| compound | symmetry | functional | volume [A^3/atom] |
|---|---|---|---|
| MoRh | R$\bar{3}$m | r²SCAN | 14.6 |
| SrCaSc$_{2}$Sb$_{2}$O$_{2}$ | Pmm2 | MACE-MPA-0 (machine-learned potential) | 25.0 |